Simulation summary

Task: estimate the r2SCAN+rVV10 result for the (10-17) surface of InAlTe2 [R3m] (remark: may be polar).
Answer: surface energy σ 0.44 J/m2

Q: What does r²SCAN give for the (102) Al2SiSe surface [#122]?
A: The surface energy σ is 0.83 J/m2.

Task: estimate the r²SCAN result for the (21-30) Mn2Ti3Si3 surface [#193].
Answer: surface energy σ 2.34 J/m2

Q: What does r²SCAN give for the (101) CaBeC2O6 surface [#113] (remark: perhaps lowered by a distortion)?
A: The surface energy σ is 0.44 J/m2.

Task: estimate the r2SCAN+rVV10 result for the (11-3) MnNS surface [#12].
Answer: surface energy σ 0.41 J/m2

Q: What does r2SCAN+U+rVV10 give for the (11-23) MnCs4Cl6 surface [#167]?
A: The surface energy σ is 0.30 J/m2.

Task: estimate the r²SCAN result for the (102) GeTc2O6 surface [#136].
Answer: surface energy σ 1.80 J/m2

Task: estimate the r²SCAN result for the (210) RhCoSi surface [#62].
Answer: surface energy σ 1.91 J/m2

Task: estimate the r2SCAN+rVV10 result for the (130) HfMg2Se4 surface [#65].
Answer: surface energy σ 0.69 J/m2

Q: What does r²SCAN give for the (100) ZnPd2Ni surface [#139]?
A: The surface energy σ is 1.57 J/m2.

Task: estimate the r²SCAN result for the (103) Be2Li3As2Cl surface [#139].
Answer: surface energy σ 0.49 J/m2

Task: estimate the r²SCAN result for the (20-1) surface of NaIn3 [C2/m].
Answer: surface energy σ 0.47 J/m2

Q: What does r²SCAN give for the (100) Zn2Na2O3 surface [#92]?
A: The surface energy σ is 0.70 J/m2.

Task: estimate the r²SCAN result for the (001) Al2InBeSiN5 surface [#4].
Answer: surface energy σ 1.84 J/m2

Q: What does r²SCAN give for the (0001) Nb8TaGe surface [#166]?
A: The surface energy σ is 1.96 J/m2.

Task: estimate the r²SCAN result for the (110) AlGaN2 surface [#26].
Answer: surface energy σ 2.13 J/m2

Q: What does r²SCAN give for the (111) AlMn3 surface [#139]?
A: The surface energy σ is 1.89 J/m2.

Task: estimate the r2SCAN+rVV10 result for the (211) FeAg2SbC2O4F12 surface [#8] (remark: may be polar).
Answer: surface energy σ 0.31 J/m2

Task: estimate the r²SCAN result for the (11-20) GaMn3NbHf surface [#186].
Answer: surface energy σ 2.06 J/m2

Task: estimate the r²SCAN result for the (130) Nb4BN2 surface [#63].
Answer: surface energy σ 1.98 J/m2

Task: estimate the r2SCAN+rVV10 result for the (001) HfBaSe3 surface [#62].
Answer: surface energy σ 0.66 J/m2

Task: estimate the PBEsol result for the (01-12) surface of La2Rh3Ge [R-3m].
Answer: surface energy σ 1.33 J/m2

Q: What does r²SCAN give for the (112) AlMn4Ti3 surface [#123]?
A: The surface energy σ is 1.80 J/m2.

Task: estimate the r²SCAN result for the (100) surface of BeCN2 [Cmc21].
Answer: surface energy σ 0.46 J/m2